Computed values

Calculations on monoclinic GaInO3 (-1.5% biaxial strain in the (001) plane) with PBEsol yield a hole effective mass (harmonic mean over directions) of 2.721 mₑ, an E_strained − E_unstrained of 5.137 meV atom⁻¹ and an average in-plane stress (tensile positive) of -4.169 GPa.